Calculated properties

Q: What does PBEsol on r2SCAN geometries give for the point defect Ge<sub>i</sub> in NbSi<sub>2</sub> (P6<sub>2</sub>22, #180) (remark: not checked against measurements; it pushes an atom of Si off its site)?
A: The Ge defect formation energy (reference: elemental bulk Ge) is 3.61 eV.